According to r²SCAN, Na2LiN3O6 (Imm2, No. 44) (remark: doubtful: it includes the strain energy of another functional's geometry) has an energy of mixing from NaNO2 and LiNO2 in the Imm2 structure of 9.732 meV/atom.